Computed values

Crystal  Case  Functional  Remark  Result
S_Al substitutional defect at the coincidence-site interface of IrAl(110) and Ta-terminated WC-structured TaN(0001)  substituting on the most compressed Al site, one solute atom per 1.14 nm², matched at 9:16 surface cells, rotated by 5.9°, TaN strained by -0.4% and -4.2%  DFT-r2SCAN  not checked against measurements; an idealized interface, with no sites tried inside the TaN  segregation energy from a substitutional site in bulk IrAl (negative if bound) -0.16 eV
S on the Ir site at the coincidence interface between IrAl(110) and O-terminated α-quartz SiO2(0001)  one solute atom per 1.27 nm², matched at 10:6 surface cells, rotated by 0°, SiO2 strained by 1.4% and -0.6%  DFT-PBEsol  not checked against measurements; an idealized interface, with no sites tried inside the SiO2; the partner has distorted; the solute relaxes over 1 Å off that site  segregation energy from a substitutional site in bulk IrAl (negative if bound) (most stable site) -4.04 eV